Relaxed structures from a DFT study of Mg on Hf's site near the interface of monoclinic HfO2(001) on amorphous SiO2

They can include metastable forms and reference structures, such as a clean host or a free molecule. Learned potentials proposed many of the starting structures, and made any amorphous part.

A periodic cell (Hf99MgO356Si78, charge -2), relaxed in HSE06:
534
Lattice="11.5873 11.5557 0 -11.3424 11.5557 0 0 0 26.6217" pbc="T T T"
O 0.476 4.036 0.008
O 0.997 6.658 0.048
O -3.679 8.837 0.024
O -8.088 11.306 0.024
O -1.047 1.821 0.097
O 3.422 11.236 0.064
O -0.852 13.366 0.091
O 0.621 15.619 0.063
O 2.996 20.174 0.088
O 7.954 8.86 0.151
O -5.313 15.501 0.219
O 1.273 18.27 0.191
O 3.109 8.36 0.256
O 6.287 15.684 0.303
O -1.863 5.313 0.518
O -8.627 13.843 0.506
O 2.913 13.808 0.514
O 0.703 20.848 0.487
O 0.704 9.366 0.621
Hf -5.777 11.403 0.582
O -3.916 11.879 0.574
O -1.768 16.867 0.563
Mg 4.134 6.538 0.739
O 6.087 6.526 0.728
O 7.512 11.727 0.731
O -6.003 6.993 0.817
Hf 5.592 11.332 0.776
Hf -1.169 9.049 0.959
Hf 3.685 18.33 0.967
Hf -1.341 20.56 0.973
Hf 0.72 2.231 1.205
Hf 0.906 13.756 1.225
Hf -3.82 16.194 1.168
Hf -3.711 4.497 1.259
Hf 9.19 12.329 1.422
Hf -2.263 12.412 1.4
Hf -6.735 14.713 1.393
Hf 4.855 14.737 1.386
Hf 2.369 9.945 1.51
Hf -9.072 10.104 1.536
Hf 0.161 5.613 1.558
Hf -4.591 8.036 1.635
Hf 0.237 17.131 1.588
O 3.617 4.909 1.742
Hf 6.907 7.926 1.746
O 5.772 9.567 1.827
O -5.648 9.745 1.827
O -10.181 11.864 1.764
O 1.354 11.884 1.808
O 8.408 14.236 1.821
O -3.107 14.348 1.775
O 3.735 16.441 1.751
O -0.821 7.34 2.025
O -0.708 18.906 2.016
O 10.107 10.685 2.4
O -1.354 10.753 2.406
O -5.907 13.01 2.357
O 5.623 13.038 2.382
O 0.893 3.77 2.51
O -3.726 6.185 2.462
O 1.049 15.319 2.539
O -8.183 8.361 2.558
O -3.509 17.69 2.644
O -0.664 1.746 2.74
O 3.22 8.459 2.744
O -2.843 8.685 2.734
O 8.64 8.652 2.742
O 3.972 11.014 2.704
O -0.542 13.328 2.726
O -7.643 10.968 2.769
O -5.122 15.639 2.787
O 6.425 15.601 2.83
O 1.812 17.83 2.804
O 1.565 6.266 2.895
O -1.176 5.107 3.21
O -7.859 14.392 3.229
O 3.678 14.411 3.234
O 1.196 9.747 3.303
O 8.282 12.13 3.331
O -3.229 12.159 3.26
O -0.933 16.695 3.291
O 1.355 21.29 3.253
O 5.841 7.54 3.475
O -5.564 7.616 3.491
Hf 2.647 4.671 3.617
Hf -11.133 11.563 3.643
Hf 0.35 11.552 3.626
Hf -4.203 13.909 3.617
Hf -1.975 6.979 3.691
Hf 4.797 9.326 3.725
Hf -6.623 9.359 3.71
Hf 7.262 13.865 3.694
Hf 2.745 16.169 3.68
Hf -1.828 18.504 3.744
Hf -7.368 12.61 4.014
Hf 4.103 12.597 4.015
Hf -0.602 3.384 4.132
Hf 1.771 7.934 4.149
Hf -2.79 10.325 4.061
Hf 8.669 10.301 4.108
Hf 1.9 19.493 4.118
Hf -5.151 5.729 4.151
Hf -0.476 14.901 4.154
Hf -5.018 17.243 4.21
O 6.663 10.028 4.439
O -4.813 10.074 4.421
O -9.413 12.335 4.41
O 2.075 12.346 4.42
O -2.609 3.054 4.511
O 4.321 5.385 4.511
O -2.489 14.621 4.5
O 4.441 16.97 4.466
O -0.265 7.575 4.586
O -0.09 19.129 4.584
O -5.48 12.903 5.017
O 5.988 12.866 5.044
O 1.301 3.658 5.086
O -3.258 5.942 5.119
O -7.817 8.264 5.147
O -0.93 10.565 5.051
O 10.551 10.559 5.051
O 1.438 15.198 5.106
O 3.668 8.237 5.234
O -3.102 17.495 5.199
O -0.315 1.474 5.333
O -7.084 10.731 5.332
O 4.365 10.72 5.334
O -0.181 13.029 5.337
O 2.071 6.099 5.442
O -2.531 8.405 5.382
O 6.722 15.335 5.384
O -4.734 15.351 5.37
O 2.189 17.639 5.413
O -2.374 19.945 5.391
O 1.361 8.983 5.943
O -3.184 11.32 5.909
O 8.284 11.287 5.942
O -7.747 13.604 5.897
O 3.726 13.605 5.912
O 1.498 20.547 5.914
O -0.968 4.402 5.952
O -5.51 6.607 6.047
O -0.834 15.922 5.983
O 5.967 6.606 6.075
Hf 1.593 1.759 6.256
Hf -2.981 4.07 6.326
Hf -0.619 8.631 6.33
Hf -5.173 10.984 6.259
Hf 6.279 10.959 6.27
Hf 1.729 13.293 6.271
Hf -2.851 15.617 6.341
Hf -0.471 20.186 6.34
Hf 3.929 6.368 6.381
Hf 4.055 17.924 6.358
Hf -8.349 9.674 6.726
Hf -1.435 11.976 6.693
Hf 10.032 11.986 6.7
Hf -6.025 14.313 6.694
Hf 5.443 14.31 6.707
Hf 0.779 5.075 6.764
Hf -3.763 7.363 6.774
Hf 3.11 9.652 6.751
Hf 0.903 16.623 6.78
Hf -3.628 18.905 6.81
O -9.325 11.462 7.04
O -4.753 9.141 7.09
O 6.718 9.127 7.109
O 2.142 11.45 7.052
O -2.367 13.791 7.132
O 9.091 13.799 7.128
O 4.487 16.096 7.135
O 4.378 4.535 7.154
O -0.151 6.864 7.243
O -0.024 18.415 7.241
O -5.131 12.618 7.647
O -0.459 21.847 7.646
O 1.653 3.367 7.707
O -0.587 10.291 7.653
O 6.335 12.607 7.657
O 1.781 14.918 7.716
O -2.894 5.668 7.769
O -7.463 7.972 7.758
O 4.003 7.961 7.81
O -2.759 17.209 7.809
O 0.104 1.302 7.946
O -6.677 10.534 7.922
O 4.791 10.525 7.928
O -2.111 8.201 8.039
O 0.23 12.853 7.952
O -4.315 15.187 7.988
O 7.148 15.191 7.989
O 2.578 17.483 8.037
O -1.976 19.754 8.049
O 2.454 5.92 8.053
O 2.011 9.306 8.524
O -2.521 11.639 8.513
O 8.961 11.65 8.525
O -7.062 13.987 8.529
O 4.415 13.996 8.546
O 2.135 20.867 8.501
O -0.312 4.712 8.615
O -0.173 16.27 8.633
O -4.802 7.046 8.677
O 6.676 7.041 8.702
Hf -5.793 8.819 8.918
Hf 5.673 8.811 8.936
Hf -10.371 11.124 8.859
Hf 1.09 11.117 8.867
Hf -3.426 13.431 8.885
Hf 8.036 13.435 8.888
Hf 3.33 4.21 8.962
Hf 3.449 15.769 8.96
Hf -1.224 6.517 9.054
Hf -1.102 18.069 9.068
Hf -2.082 9.841 9.348
Hf 9.385 9.846 9.35
Hf -6.633 12.16 9.267
Hf 4.834 12.156 9.274
Hf 0.162 2.904 9.359
Hf -4.359 5.215 9.416
Hf 0.29 14.451 9.365
Hf -4.233 16.761 9.436
Hf 2.618 19.12 9.435
Hf 2.498 7.556 9.454
O -4.069 9.54 9.727
O 7.401 9.542 9.733
O -8.629 11.816 9.664
O 2.836 11.816 9.667
O -1.825 2.448 9.869
O 0.531 7.107 9.93
O -1.7 13.999 9.87
O -6.241 16.45 9.868
O 5.223 16.46 9.855
O 0.659 18.669 9.923
O -0.207 10.133 10.209
O -4.754 12.403 10.247
O -0.081 21.694 10.2
O 2.02 3.184 10.303
O 6.716 12.399 10.251
O 2.149 14.736 10.306
O -2.505 5.384 10.396
O -7.04 7.744 10.383
O 4.432 7.74 10.412
O -2.377 16.944 10.426
O 0.471 0.997 10.544
O -6.322 10.233 10.505
O 5.144 10.23 10.514
O -3.999 14.85 10.529
O 7.459 14.853 10.524
O 2.838 5.601 10.642
O 0.593 12.547 10.552
O 2.958 17.157 10.631
O -1.769 7.912 10.742
O -1.639 19.466 10.744
O 2.113 8.836 11.119
O -2.493 10.958 11.136
O 8.977 10.951 11.144
O -7.02 13.186 11.06
O 4.448 13.174 11.068
O 2.235 20.397 11.103
O -0.211 3.881 11.25
O -0.083 15.424 11.26
O -4.746 6.132 11.522
Hf -9.014 12.769 11.511
Hf 2.453 12.763 11.516
O -4.624 17.674 11.529
Hf -2.246 3.638 11.572
Hf 4.715 5.928 11.623
Hf -4.4 10.459 11.591
Hf 7.071 10.451 11.6
Hf -2.117 15.182 11.583
Hf 4.838 17.488 11.609
Hf 0.118 8.253 11.709
Hf 0.246 19.807 11.706
Hf -0.706 11.53 11.829
Hf 10.764 11.534 11.822
Hf -5.21 13.759 11.782
Hf 6.259 13.756 11.781
Hf -7.612 9.471 11.884
Hf 3.855 9.464 11.897
Hf 1.555 4.593 12.022
Hf 1.685 16.146 12.02
O -8.438 11.146 12.344
Hf -3.047 7.038 12.379
O -3.932 8.766 12.381
O 7.538 8.753 12.379
O 3.026 11.142 12.353
Hf -2.918 18.578 12.371
O -6.328 15.413 12.496
O 5.137 15.41 12.484
O 1.464 6.872 12.577
O 1.592 18.432 12.57
O -0.449 9.839 12.72
O -0.311 21.397 12.71
O 2.542 2.892 12.84
O -1.708 13.197 12.805
O 9.764 13.202 12.796
O 2.667 14.444 12.841
O -4.144 12.229 12.876
O 7.328 12.228 12.876
O -7.457 7.72 12.995
O 4.004 7.716 13.013
O -3.728 14.627 13.038
O 7.742 14.628 13.032
O -2.114 4.945 13.089
O -6.008 10.505 13.082
O 5.461 10.501 13.089
O -1.978 16.482 13.099
O -0.975 7.071 13.185
O -10.653 12.206 13.157
O 0.804 12.202 13.166
O -0.848 18.618 13.184
O 3.292 5.389 13.275
O 3.421 16.95 13.261
Si -7.347 14.661 13.535
Si 4.124 14.659 13.53
Si 2.719 6.879 13.589
O -6.563 13.155 13.595
O 4.904 13.153 13.599
Si -3.1 13.26 13.64
Si 8.374 13.262 13.633
Si 2.848 18.438 13.579
O 0.477 4.776 13.653
O 0.615 16.336 13.656
Si -0.874 5.579 13.934
Si -0.741 17.127 13.938
Si -6.314 11.609 14.222
Si 5.154 11.607 14.228
O 1.599 9.814 14.277
O 1.729 21.368 14.269
O -3.385 6.939 14.372
O -3.259 18.466 14.362
Si -10.647 11.266 14.458
Si 0.816 11.269 14.472
O 4.014 15.066 15.045
O 2.306 7.395 15.072
O -0.679 11.002 15.094
O 10.781 10.997 15.06
O -7.55 11.066 15.069
O 3.927 11.056 15.081
O -7.46 15.051 15.056
O 2.437 18.952 15.063
O -3.158 13.236 15.266
O 8.317 13.243 15.259
O -5.217 11.802 15.384
O 6.259 11.805 15.379
O -1.046 5.373 15.539
Si 1.619 8.787 15.54
O -0.916 16.916 15.543
Si 1.748 20.343 15.533
O -2.497 9.098 15.615
O 8.974 9.076 15.585
O -9.848 11.943 15.72
O 1.631 11.951 15.722
Si -3.238 7.648 15.788
Si -3.11 19.185 15.772
O 0.077 8.626 15.97
Si -1.099 9.753 16.046
O 0.205 20.187 15.966
Si -0.98 21.306 16.015
Si -4.463 12.936 16.23
Si 7.012 12.943 16.22
Si -8.572 11.12 16.296
Si 2.897 11.119 16.303
O -4.695 7.842 16.439
O 6.771 7.832 16.413
O -5.355 14.289 16.447
O 6.115 14.292 16.436
Si -6.751 15.129 16.487
Si 4.719 15.131 16.479
O -8.997 9.588 16.675
O 2.461 9.589 16.681
O 4.745 5.153 16.771
O 4.877 16.708 16.769
O -2.445 6.856 16.992
O -2.325 18.398 16.985
Si -1.21 5.825 17.077
Si -1.088 17.37 17.08
O 10.254 10.313 17.509
O -7.82 14.518 17.521
O 3.644 14.512 17.502
O 0.141 6.553 17.59
O 4.574 7.705 17.649
O -1.185 10.284 17.554
O -7.943 11.872 17.567
O 3.522 11.869 17.577
O 0.262 18.103 17.588
O -6.896 7.697 17.669
O -4.141 12.319 17.69
O 7.336 12.329 17.68
Si -5.383 8.297 17.808
Si 6.086 8.306 17.775
Si 4.187 6.15 17.924
O -5.141 9.882 17.906
O 6.332 9.89 17.856
Si 4.311 17.693 17.928
O 2.611 6.01 18.145
O 2.731 17.541 18.131
O -1.441 4.654 18.218
O -1.317 16.204 18.23
Si -8.269 13.238 18.377
Si 3.204 13.242 18.379
O 1.502 1.706 18.71
Si -4.424 11.079 18.723
Si 7.041 11.078 18.695
O 1.637 13.268 18.731
Si 1.187 6.369 18.796
Si 1.315 17.916 18.787
Si -1.382 10.581 19.113
Si 10.071 10.58 19.073
O 4.972 5.656 19.244
O -4.826 7.666 19.206
O 6.653 7.688 19.176
O 5.086 17.187 19.247
O -2.984 10.699 19.38
O 8.474 10.687 19.359
O -0.589 11.935 19.47
O 10.866 11.926 19.454
O 1.452 19.272 19.632
Si -0.762 4.369 19.695
O 0.645 5.174 19.738
O 1.303 7.715 19.66
O -7.364 13.274 19.696
O 4.127 13.291 19.685
Si -0.636 15.925 19.709
O 0.764 16.741 19.748
O 5.959 11.382 19.847
Si 0.387 1.462 19.863
O -5.499 11.4 19.882
Si 0.525 13.019 19.886
O -0.595 20.936 19.927
O -0.444 2.826 20.006
Si 6.133 6.43 20.044
O -0.714 9.401 20.004
O -0.305 14.387 20.034
Si -5.346 6.398 20.064
O -4.109 5.415 20.324
O -3.979 16.997 20.316
O -9.65 10.121 20.458
O 1.835 10.116 20.478
Si 0.848 20.468 20.505
Si 0.738 8.916 20.555
Si -6.524 12.336 20.697
Si 4.968 12.342 20.676
O -1.693 4.85 20.926
O -1.575 16.408 20.938
O -10.155 12.548 21.211
O 1.328 12.539 21.23
O -6.043 6.784 21.48
O 5.441 6.838 21.461
O 3.832 11.542 21.538
O -5.529 13.27 21.544
O 5.992 13.255 21.506
Si -3.158 5 21.564
Si -9.27 11.226 21.596
Si 2.233 11.224 21.607
O -7.665 11.531 21.553
Si -3.044 16.565 21.562
O 5.329 15.715 21.987
O -6.123 15.772 21.95
O 0.611 8.472 22.107
O 0.669 20.026 22.052
O -3.62 15.145 22.16
O 7.862 15.14 22.17
Si 6.364 14.536 22.394
Si -5.128 14.571 22.384
Si 5.002 5.711 22.535
Si 5.128 17.216 22.573
O -3.2 6.192 22.673
O -3.117 17.749 22.683
O 3.478 5.785 23.008
O -9.754 10.592 23.024
O 1.811 10.585 23.048
O 3.64 17.334 23.119
Si 0.86 20.874 23.418
Si 0.909 9.275 23.49
O -5.479 5.799 23.842
O 6.16 13.996 23.91
O -5.378 14.109 23.918
O -5.419 17.431 23.851
O -0.577 21.356 23.945
Si -4.108 6.616 23.972
Si -3.99 18.15 24.013
O -0.49 9.726 24.128
O -4.434 8.177 24.158
O 1.581 4.667 24.27
O 7.098 8.147 24.321
O -1.151 12.172 24.303
O 10.21 12.233 24.317
O -0.346 2.983 24.397
O -3.079 10.299 24.41
O -0.112 14.5 24.417
O 1.809 16.208 24.385
Si 3.08 5.162 24.45
O 1.672 8.324 24.543
O 8.26 10.381 24.505
O -7.934 13.085 24.541
O 3.647 12.938 24.6
Si 3.324 16.691 24.586
O 1.454 19.944 24.59
O -0.841 5.517 24.744
Si -1.583 10.685 24.82
Si 9.786 10.742 24.804
O -0.664 17.012 24.776
Si 4.915 13.939 24.925
Si -6.635 14.041 24.909
O 4.244 15.4 24.942
Si 0.222 4.355 25.048
O -7.304 15.526 24.961
Si 0.429 15.877 25.08
Si -0.445 1.612 25.203
Si -4.206 9.418 25.206
Si -0.245 13.121 25.204
O -3.366 6.061 25.294
O -3.215 17.494 25.272
Si 7.262 9.411 25.353
O 3.207 6.361 25.526
O -5.501 10.313 25.549
O 1.063 1.095 25.658
O 1.252 12.604 25.683
O 3.572 17.744 25.723
Si -1.831 6.256 25.792
O 5.925 10.185 25.754
Si -1.691 17.731 25.794
Si 2.075 7.581 25.925
O -1.445 7.771 26.027
Si 2.883 12.591 25.995
Si -8.634 12.659 25.954
O -1.248 19.246 26.001
Si 1.503 19.746 26.191
O -6.283 13.312 26.322
O 9.961 10.749 26.414
O -1.521 10.768 26.431
O 5.323 13.339 26.389
